| Formula | Symmetry | Method | ΔE_f [eV/atom] |
|---|---|---|---|
| KAu2Bi | P4/nmm, #129 | r2SCAN+rVV10 | -0.2 |
| Rh3B | P6322, #182 | r²SCAN | -0.1 |
| SrPb3S4 | Pm-3m | r2SCAN+rVV10 | -1.1 |
| PbMgO3 | R-3 | r²SCAN | -1.8 |